DFT results

When BiAl2I7 (No. 11) is calculated with HSE06, the calculated least direct gap is 1.36 eV.
We ran r2SCAN0 on LiYF4 (No. 63) and found that its calculated least direct gap is 11.25 eV, its density is 3.97 g/cm³ and its energy above competing phases is 88 meV/atom. Experiment gives LiYF4 (scheelite, I41/a) a density of 3.99 g/cm³ (300 K). Experiment gives LiYF4 (I41/a) a band gap of 10.48 eV.